Simulation summary

Q: What does r²SCAN+rVV10 give for the reaction O-H* + MoOCl4 → O-MoOCl3* + HCl on a-HfO2 with an OH site density of 6.7 sites/nm² (1.19 nm² supercell) (remark: not checked against measurements; one patch of a glass that a learned potential made)?
A: The overall energy change of reaction from isolated reactants to isolated products is -1.53 eV.